First-principles data

compound; functional; result
4H-SiC sample with 10^18.4 aluminum impurity atoms per cubic centimeter, grown at an anion share of 1 and a temperature of 1850 °C; HSE06 defect energies in mass action; "log10 of the holes per cm³ 17.34; log10 of the compensating charge per cm³ 13.05; supersaturation -1.15 eV"
GaAs with Zn impurities at 10^18.96 cm⁻³, grown at 750 °C under conditions corresponding to 0.5 on a scale from anion-poor (0) to anion-rich (1); VASP (PBEsol); "log10 of the holes per cm³ 18.96; acceptor level 0.0212 eV; log10 of the compensating charge per cm³ 13.29; supersaturation -0.727 eV"
SnSe, doped with 10^20.03 cm⁻³ Na, grown at 400 °C with anion share 1; our DFT code (r2SCAN); "log10 of the holes per cm³ 20.05; acceptor level 0.00104 eV; log10 of the compensating charge per cm³ 14.24; log10 of the solubility per cm³ 20.18; supersaturation -0.0532 eV"
gallium-doped germanium with a dopant concentration of 10^20.47 cm⁻³, grown at 900 °C under a hydrogen partial pressure of 10^0 bar and subsequently annealed at 725 °C; VASP (PBEsol with hybrid band edges); "log10 of the holes per cm³ 20.47; log10 of the solubility per cm³ 20.67"
ZnTe grown in a hydrogen ambient (10^−1 bar, 1000 °C, anion share 1) with Li at a doping level of 10^15.2 cm⁻³ and given a post-growth anneal at 500 °C; VASP (PBEsol with hybrid band edges); "log10 of the holes per cm³ 17.90; log10 of the solubility per cm³ 21.08; supersaturation -1.47 eV"
WS2 with Nb impurities at 10^20.1 cm⁻³, grown at 1100 °C under conditions corresponding to 0.8 on a scale from anion-poor (0) to anion-rich (1); HSE06 defect energies with mass action; "log10 of the holes per cm³ 19.19; supersaturation -0.519 eV"
WSe2 with Ta impurities at 10^20.7 cm⁻³, grown at 1100 °C under conditions corresponding to 0.55 on a scale from anion-poor (0) to anion-rich (1); VASP (PBEsol with hybrid band edges); "log10 of the holes per cm³ 20.70; acceptor level 0.158 eV; supersaturation -0.0928 eV"
GaAs grown in a hydrogen ambient (10^−1 bar, 720 °C, anion share 0.9) with Zn at a doping level of 10^18.3 cm⁻³ and given a post-growth anneal at 550 °C; our DFT code (r2SCAN); "log10 of the holes per cm³ 18.30; acceptor level 0.0222 eV; log10 of the compensating charge per cm³ 14.89; supersaturation -0.832 eV"
CuGaSe2 with Be impurities at 10^19 cm⁻³, obtained under growth conditions of T = 490 °C, anion share 1 and Cu share 1; VASP (PBEsol with hybrid band edges); "log10 of the holes per cm³ 17.23; acceptor level 0.0578 eV; supersaturation -0.177 eV"
Si grown at 1200 °C and doped with B to 10^17.1 cm⁻³; our DFT code (r2SCAN); "log10 of the holes per cm³ 17.08; acceptor level 0.0274 eV; log10 of the solubility per cm³ 20.15; supersaturation -1.09 eV"
GaSe, doped with 10^20 cm⁻³ Zn, grown at 600 °C with anion share 0.8; VASP (PBEsol with hybrid band edges); "log10 of the holes per cm³ 15.58; acceptor level 0.239 eV; log10 of the compensating charge per cm³ 19.5; supersaturation 0.585 eV"
GaSb with Zn impurities at 10^18.82 cm⁻³, grown at 400 °C under conditions corresponding to 1 on a scale from anion-poor (0) to anion-rich (1); VASP (PBEsol with hybrid band edges); "log10 of the holes per cm³ 18.82; log10 of the solubility per cm³ 20.21; supersaturation -0.490 eV"